{"formula": "elementary step CH3CH2CH2* + * → CH3CH2CH* + H* on Ru(10-15)", "xc": "rev-vdW-DF2", "remark": "not checked against measurements", "reaction energy with each species adsorbed separately [eV]": -0.16}